Simulation summary

At the r²SCAN level, Pt₃RuLa₂Ge₄ in P4̄m2 shows an ε_2^inter(0.5 eV) of 30, an ε_2^inter(0.75 eV) of 39, an ε_2^inter(1 eV) of 35, an ε_2^inter(1.25 eV) of 27, an ε_2^inter(1.5 eV) of 22 and an ε_2^inter(2 eV) of 17.
At the r²SCAN level, Ru₂PaBa₃O₉ in P3̄m1 shows an absolute local spin moment on Ru including SOC of 0.87 μ_B and a net spin moment μ_S from a spin-orbit calculation of 2.99 μB per formula unit.
According to r²SCAN, MnIrSi in P-62m has a spectral reflectance R(λ) at 450 nm of 42 %, a spectral reflectance R(λ) at 550 nm of 47 %, a spectral reflectance R(λ) at 633 nm of 48 % and a spectral reflectance R(λ) at 650 nm of 50 %.
According to r2SCAN+rVV10, PtAgRbCl₆ in P312 has a principal component of the electric field gradient at the chlorine site of 26.8 ×10²¹ V/m², an asymmetry parameter of the electric field gradient at Cl of 0.25, a Cl quadrupolar coupling constant C_Q (absolute value) of 52.9 MHz and a highest ν_NQR(Cl) of 26.7 MHz.
At the r²SCAN level, Ga₅ZnAg in C2/c shows an average partial charge on silver by Bader partitioning of -0.50 e, an average partial charge on zinc by Bader partitioning of 0.02 e and an average partial charge on gallium by Bader partitioning of 0.10 e.
According to HSE, SiOCl₂ in P1̄ has a theoretical direct gap E_g^dir of 7.22 eV and a bandgap calculated with spin–orbit coupling (SOC) of 7.14 eV.
At the r2SCAN+rVV10 level, InScBa₂Te₅ in Cmc2₁ shows a shear modulus of 18.4 GPa, a modulus of elasticity of 46.6 GPa, a Poisson's coefficient ν of 0.27, a theoretical density of 5.63 g/cc, a bulk modulus of 33.0 GPa and a universal anisotropy factor A_U of 0.50.
At the r2SCAN+rVV10 level, PuBaCl₆ in R3̄ shows an energy above hull (E_hull) of 56 meV atom⁻¹, a cohesion energy of 4.15 eV per atom, a theoretical density of 3.89 g/cc and an E_form (SOC) of -2.443 eV per atom.
At the r²SCAN level, MgBaH₄ in Cmcm shows a c-axis hole effective mass of 0.53 m_0, a hole mass along the b-axis of 0.58 m_0 and a m_h* (∥ a) of 0.76 m_0.
According to r²SCAN, AlPtNi₂ in P4/mmm has a total magnetic moment per atom of 0.23 μB/atom.
At the r2SCAN+rVV10 shifted to the HSE06 gap level, Al₂Mg₂Te₂S₃ in P3̄m1 shows an energy at which direct absorption first reaches 1 per micrometre of 3.67 eV, a theoretical absorption threshold measured from the band-gap energy of 0.70 eV, an energy at which direct absorption first reaches 10 per micrometre of 4.14 eV, an α_direct at λ = 589 nm of 0.00 per μm and a photovoltaic efficiency limit of a 0.5 μm film from direct optical transitions of 0.5 %.
According to r²SCAN, IrFe₄Mo in F4̄3m has an ε_2^inter(0.5 eV) of 106, an ε_2^inter(0.75 eV) of 63, an ε_2^inter(1 eV) of 39, an ε_2^inter(1.25 eV) of 33, an ε_2^inter(1.5 eV) of 38 and an ε_2^inter(2 eV) of 40.
At the r²SCAN level, Ga₂Zn₂Sr in I4/mmm shows a volume-normalised absorption cross-section of a small spherical particle in water over 400–700 nm of 18 μm²/μm³ and a volume-normalised absorption cross-section of a small spherical particle in water over 700–1350 nm of 4.8 μm²/μm³.
At the r²SCAN level, TiSc₅P₆ in C2/m shows an unscreened Drude plasma frequency ħω_p of 3.44 eV, a lowest principal unscreened plasma frequency of 3.30 eV, a lowest plasmon energy of 18.03 eV, a fraction of incident sunlight absorbed by an opaque specimen of 57 %, a luminous transmittance T_lum for a 10 nm thin film of 30 % and a width of the energy range where the principal components of Re ε differ in sign of 0.00 eV.
According to r²SCAN, Cu₆Ba₂As₃ in P6̄2m has a formation energy of -0.48 eV per atom.
According to r²SCAN, CaCuScTeSe2 in Cmcm has an average partial charge on calcium by Bader partitioning of 1.51 e, an average partial charge on copper by Bader partitioning of 0.19 e, an average partial charge on scandium by Bader partitioning of 1.77 e, an average partial charge on tellurium by Bader partitioning of -1.04 e and an average partial charge on selenium by Bader partitioning of -1.21 e.